Calculated properties

layered hexagonal (held flat) AlN with Mg on 6.25% of the cation sites and Mo on 2.08% of the cation sites (stress-free, one quasi-random Al44Mg3MoN48 cell) was studied in r²SCAN+rVV10, where its average QTAIM atomic charge of Al equals 2.53 e, its average QTAIM atomic charge of Mg equals 1.71 e, its average QTAIM atomic charge of Mo equals 2.31 e and its average QTAIM atomic charge of N equals -2.47 e.
layered hexagonal phase of AlN with an iron cation fraction of 8.33%, constrained to stay flat (zero stress, one Al₄₄Fe₄N₄₈ special quasirandom structure (SQS)) was studied in r²SCAN+rVV10, where its average QTAIM atomic charge of Al equals 2.53 e, its average QTAIM atomic charge of Fe equals 1.57 e and its average QTAIM atomic charge of N equals -2.45 e.